With DFT (r2SCAN), we obtain for a (10-11)-oriented surface of AlB2-type hafnium diboride in P6/mmm (top layer B, then Hf) a surface energy σ of 3.05 J/m^2.
With r2SCAN+rVV10, we obtain for a configurationally random alloy of CdxZn1−xSe (x = 0.886) in F-43m a mixing energy per atom (ΔE_mix) of 4.0 meV/atom, an alloy interaction parameter of 0.079 eV per shared site, a mass per unit volume of 5.59 g/cm³ and a relative volume of mixing ΔV_mix/V_Vegard of -0.1 %.
Calculations on H in an interstitial position in Ca2Mg2GeSi in P4mm (at the allowed chemical potentials that minimize its formation energy) with r2SCAN with HSE06 band edges yield a formation energy E_f of the defect with charge +1 for a Fermi level at the top of the valence band of 1.03 eV, a formation energy E_f of the defect with charge 0 for a Fermi level at the top of the valence band of 0.78 eV and a formation energy E_f of the defect with charge -1 for a Fermi level at the top of the valence band of 0.79 eV.
Calculations on C replacing As in CaGa2As2 in R-3m with hybrid DFT (HSE06) yield a (1-/0) thermodynamic transition level above the valence band edge of 0.00 eV and a (1-/0) thermodynamic transition level below the conduction band edge of 0.40 eV.
With DFT (r2SCAN), we obtain for a (100)-oriented surface of Ca3SiO in Pnma (top layer Ca, then CaSiO, from the bulk band edges) (remark: The ionisation energy lies outside the usual range, so it may be wrong) an ionisation energy of 1.71 eV.
Calculations on a (10-14)-oriented surface of calcite-type indium(III) borate (top layer O, then InBO, from the bulk band edges) with DFT (r2SCAN) yield an ionisation energy of 7.66 eV.
With DD-RSH-CAM, we obtain for a vacant C site in Ba3Ir(CN)3 in P6_3/m a (2-/1-) thermodynamic transition level above the valence band edge of 1.16 eV and a (2-/1-) thermodynamic transition level below the conduction band edge of 0.33 eV.
With DFT (r2SCAN), we obtain for the (001) surface of Ag2MgSnS4 in P-42m (ending in half a plane of Ag over 2 S) a change in distance of the outermost Ag atoms from the slab midplane on relaxation of -1.17 Å.
Calculations on Li vacancy in LiTa3O8 in C2/c (in the growth that favours it most) with r2SCAN with HSE06 band edges (remark: further charges may be stable) yield a formation energy E_f of the defect with charge -1 for a Fermi level at the top of the valence band of 3.32 eV.
Calculations on a (10-11)-oriented surface of BaFe4O7 in P6_3/m (top layer half a plane of O, then Ba (out of BaO2), 2 O (out of BaO2), Fe, Fe, O, half a plane of O and Fe) with r2SCAN+U yield an atom-projected moment m of the Fe atoms closest to the surface of 3.54 μ_B.
Calculations on F replacing O in tritin tetraoxide in P2_1/c (Wyckoff site 4e at 0.23, 0.68, 0.5, growth conditions giving the lowest defect formation energy) with r2SCAN+rVV10 with HSE06 band edges yield a midgap formation energy of 0.42 eV.
With r2SCAN with HSE06 band edges, we obtain for a vacant O site in Mg5CdO6 in C2/m (8j site at (0.24, 0.18, 0.24), most favorable growth conditions for the defect) (remark: further charges may be stable) a formation energy E_f of the defect with charge +2 for a Fermi level at the top of the valence band of -1.75 eV, a formation energy E_f of the defect with charge +1 for a Fermi level at the top of the valence band of 0.48 eV and a formation energy E_f of the defect with charge 0 for a Fermi level at the top of the valence band of 3.20 eV.